Computed values

Within r2SCAN-L, a neutral Hf vacancy defect (Vac$_{Hf}$) (site 2 of 2) in rhombohedral hafnium niobium titanium carbide Hf$_{2}$Nb$_{2}$TiC$_{5}$ (space group R3m) (40-atom cell, from the pure elements) (remark: doubtful: it includes the strain energy of another functional's geometry) is found to have a formation energy of 6.3 eV.